Simulation summary

[DFT (r2SCAN)] TiNiAl2 (I4/mmm), +4.5% uniaxial strain along [001], other dimensions held: DOS within ~0.2 eV of E_F = 0.539 states/eV per atom, avg. Fermi velocity v_F = 3.430 10⁵ m/s, spin polarization near E_F = 29.07 %, largest on-site spin moment = 1.165 μB
[optB88-vdW] CrPI (P-6m2): DOS within ~0.2 eV of E_F = 0.719 states/eV per atom, spin polarization near E_F = 97.77 %, largest on-site spin moment = 4.002 μB
[PW91] HgSnSTe (R3m): DOS within ~0.2 eV of E_F = 0.393 states/eV per atom, avg. Fermi velocity v_F = 6.192 10⁵ m/s
[DFT (r2SCAN)] Ge2Ga2Se5 (P-3m1): DOS within ~0.2 eV of E_F = 0.144 states/eV per atom
[DFT (PBE)] SnSTe, sheet, +0.5% biaxial strain in its plane (remark: doubtful): DOS within ~0.2 eV of E_F = 0.237 states/eV per atom
[r2SCAN+D4] copper(II) sulphide (P42/mmc): DOS within ~0.2 eV of E_F = 0.382 states/eV per atom, avg. Fermi velocity v_F = 6.342 10⁵ m/s
[WC] RbInSe (Cmcm), in the RbAuSe lattice (remark: doubtful): DOS within ~0.2 eV of E_F = 0.346 states/eV per atom
[DFT (PBE)] AuBi8Sb (C222), in the AuSn8Sb lattice: DOS within ~0.2 eV of E_F = 0.559 states/eV per atom
[SCAN] YPt2Si2 (P4/nmm): DOS within ~0.2 eV of E_F = 0.460 states/eV per atom
[WC] NbW (R-3m): DOS within ~0.2 eV of E_F = 1.153 states/eV per atom
[rev-vdW-DF2] GaBNP (P3m1): DOS within ~0.2 eV of E_F = 0.230 states/eV per atom
[MS2] TiW2NbSi4 (Pmm2): DOS within ~0.2 eV of E_F = 0.450 states/eV per atom